{"compound": "benzotriazole adsorbed on bare θ-TaN(0001), ending in Ta", "system": "coverage 1.12 per nm², intact", "method": "rev-vdW-DF2", "remark": "the surface is metastable, as it has a lower form", "shortest bond from adsorbate N to surface Ta [angstrom]": 2.10}